Calculated properties

compound & symmetry & functional & avg. Im ε$_{inter}$ for λ from 800 to 2500 nm \\
\hline
Sc$_{3}$Pd$_{5}$Zn & P6$_{3}$/mcm, #193 & r2SCAN meta-GGA & 33 \\
Nb$_{3}$CTe$_{3}$ & P2$_{1}$/m, #11 & r2SCAN meta-GGA & 31 \\
Ba2AuSn2 & C2/m & r2SCAN meta-GGA & 15 \\
Nb4ZnB & P4/mcc & r2SCAN meta-GGA & 46 \\